DFT results

Au3 C6 Li1 Na2 in R32
functional: DFT (PBEsol)
static dielectric constant: 7.3

Li2 Na1 Nb1 Se4 in I-42m
functional: DFT (PBEsol)
remark: doubtful
static dielectric constant: 12.4

Al1 Li1 S4 Zn2 in I-42m
functional: DFT (PBEsol)
static dielectric constant: 7.9

As1 Cs1 H1 Na1 in P3m1
functional: DFT (PBEsol)
remark: doubtful
static dielectric constant: 10.4

BaNbSbO6 in Cm
functional: r²SCAN+D3(BJ)
static dielectric constant: 12.8

Cl1 Cs5 F4 in C2/m
functional: DFT (r2SCAN)
static dielectric constant: 10.0

Ca1 Ge1 Te2 in R-3m
functional: DFT (PBEsol)
static dielectric constant: 40.7

ordered Mg0.25Hg0.25Zn0.5S in P3m1
functional: DFT (PBEsol)
remark: doubtful
static dielectric constant: 10.3

As1 Be1 Cs2 P1 Rb2 in R3m, (0001) in-plane biaxial strain of +1.5%
functional: r²SCAN+D3(BJ)-ATM
static dielectric constant: 8.5

ZnMgO2 in Pmmn
functional: r²SCAN+D3(BJ)-ATM
static dielectric constant: 15.0

Al2 Ge1 N4 Zn1 in I-42m
functional: DFT (PBEsol)
static dielectric constant: 9.4

SrH2SnO2BrCl in Cm
functional: DFT (PBEsol)
static dielectric constant: 14.7

ordered NaCaAs0.75P0.25 in P-43m
functional: DFT (PBEsol)
static dielectric constant: 10.5

Ge1 O7 Si1 Y2 in P2_1/m
functional: DFT (PBEsol)
static dielectric constant: 10.2

FrKBr2 in R-3m
functional: DFT (PBEsol)
static dielectric constant: 5.9

O1 S1 Se2 Si2 in C2
functional: DFT (PBEsol)
static dielectric constant: 7.7